{"formula": "TiCoAl2", "sg": "P4/mmm", "xc": "WC", "electronic density of states near the Fermi level (within about 0.2 eV) [states/eV per atom]": 0.867, "mean Fermi speed [10⁵ m/s]": 3.120, "DOS spin polarization near EF [%]": -2.97, "max. atomic spin moment ms [μ_B]": 0.344}